First-principles data

Compound, Space group, System, Theory, Result, lab value
ilmenite magnesium titanate, -, -, PBEsol, E_form -3.04 eV per atom, formation enthalpy = -1571.8 kJ/mol (298 K)
WAg intermetallic, Cmme, "(010)-oriented surface, 8.9 Å slab", HSE06, DOS within ~0.2 eV of E_F 0.352 states/eV per atom, -